DFT results

PBEsol gives a (11-20)-oriented surface of CePdSb (P63/mmc) (d_slab = 9.1 Å) an average distance from each atom to its closest neighbor of 2.744 Å, a film thickness (nucleus to nucleus) of 7.400 Å and a shortest interatomic distance of 2.608 Å.